First-principles data

| compound | space group | system | measured | functional | remark | result |
|---|---|---|---|---|---|---|
| ordered Hf₁.₅Zr₀.₅CN | #99 | - | - | DFT-PBEsol | doubtful | density of states within about 0.4 eV of the Fermi energy 0.190 states/eV per atom |
| ordered Hf₀.₅Ti₁.₅P | #107 | Vac_P⁰ (next to 1 Hf and 8 Ti), 30-atom supercell | - | DFT-PBEsol | - | density of states within about 0.4 eV of the Fermi energy 0.692 states/eV per atom |
| BaMgGa | #129 | Ca_Mg, substituted fraction x = 1/8 | - | DFT-PBEsol | - | density of states within about 0.4 eV of the Fermi energy 0.800 states/eV per atom |
| TaPtCu4 | F-43m | Ni substituting for Cu, 1 in 16 | - | DFT-r2SCAN | - | density of states within about 0.4 eV of the Fermi energy 0.450 states/eV per atom |
| CaPtGe | P31m | Si substituting for Ge, 1 in 9 | - | DFT-HSE06 | - | density of states within about 0.4 eV of the Fermi energy 0.340 states/eV per atom |
| ordered CaPtIn₁.₅Ga₀.₅ | #8 | Hf_Ca (next to 3 Ga, 7 In and 3 Pt), substituted fraction x = 1/8 | - | DFT-HSE06 | - | density of states within about 0.4 eV of the Fermi energy 0.343 states/eV per atom |
| Au₃In₄ | #12 | Vac_Au⁰ (next to 1 Au and 7 In), 28-atom supercell | - | DFT-r2SCAN | - | density of states within about 0.4 eV of the Fermi energy 0.385 states/eV per atom |
| Ba₂PtPd₃Ga₄ | #21 | Cd_Pd (5-fold site), substituted fraction x = 1/9 | - | optB88-vdW | - | density of states within about 0.4 eV of the Fermi energy 0.523 states/eV per atom |
| HfZrNbN₂ | #160 | B_N (next to 3 Hf and 3 Zr), 25% B-doped | - | DFT-r2SCAN | - | density of states within about 0.4 eV of the Fermi energy 0.435 states/eV per atom |
| Sr3Pt4Zn4 | I-43m | Ba substituting for Sr, 8.33% Ba | - | DFT-HSE06 | - | density of states within about 0.4 eV of the Fermi energy 0.308 states/eV per atom |
| Fe3Al | P4/mmm | - | Fe3Al (D03, Fm-3m): ordered moment 1.46 μB (for Fe, 298 K, A site, neutron diffraction) | DFT-PBEsol | - | density of states within about 0.4 eV of the Fermi energy 1.027 states/eV per atom; spin polarization near E_F -17.29 %; largest local spin magnetic moment μ_spin 2.394 μB |
| ZrFe4Au | F-43m | Al substituting for Fe, 1 in 16 | - | DFT-PBEsol | - | density of states within about 0.4 eV of the Fermi energy 0.891 states/eV per atom; spin polarization near E_F -31.82 %; total magnetic moment per cell 26.79 μB; largest local spin magnetic moment μ_spin 1.983 μB |
| Nb₆FeSn₂ | #157 | Pb_Sn, substituted fraction x = 1/6 | - | DFT-PBEsol | - | density of states within about 0.4 eV of the Fermi energy 0.811 states/eV per atom |
| SrCa8Pd6 | R-3 | neutral Pd vacancy, 30-atom cell | - | DFT (LDA) | - | density of states within about 0.4 eV of the Fermi energy 0.493 states/eV per atom |
| NiSi | Pmmn | - | - | BLYP | - | density of states within about 0.4 eV of the Fermi energy 0.282 states/eV per atom |
| Ti₂TaZn₆ | #191 | Au_Zn, substituted fraction x = 1/18 | - | DFT-HSE06 | - | density of states within about 0.4 eV of the Fermi energy 0.460 states/eV per atom |
| ordered AlP₀.₅As₀.₅ | #166 | Sb_As, 12.5% Sb-doped | - | DFT-r2SCAN | - | density of states within about 0.4 eV of the Fermi energy 0.278 states/eV per atom |
| In4NPAs2 | P-42m | S substituting for As, 1 in 8 | - | r2SCAN+SOC | - | density of states within about 0.4 eV of the Fermi energy 0.091 states/eV per atom |
| W₂B (ditungsten boride) | #140 | - | - | DFT-r2SCAN | - | density of states within about 0.4 eV of the Fermi energy 0.503 states/eV per atom |
| Sc₄CoRu₃C₈ | #121 | - | - | TASK | - | density of states within about 0.4 eV of the Fermi energy 0.399 states/eV per atom |
| RuNiCu₉Al | #156 | - | - | optB88-vdW | - | density of states within about 0.4 eV of the Fermi energy 0.590 states/eV per atom |
| PtPdTe₃Se | - | sheet | - | DFT-r2SCAN | - | density of states within about 0.4 eV of the Fermi energy 0.464 states/eV per atom |
| Zr₃S₃Se₂Te | #156 | - | - | LDA (VWN) | - | density of states within about 0.4 eV of the Fermi energy 0.252 states/eV per atom |
| Cr₅Rh | #123 | - | - | MVS | doubtful | density of states within about 0.4 eV of the Fermi energy 0.727 states/eV per atom; spin polarization near E_F 71.08 %; largest local spin magnetic moment μ_spin 3.067 μB |